First-principles data

monoclinic SrZrAsPO8 (space group Cm, #8) by MACE-MPA-0 (machine-learned potential) (remark: doubtful: the cell and its end members may not have kept one structure) → energy of mixing from SrZrP2O8 and SrZrAs2O8 in the C2/m structure 3.476 meV/atom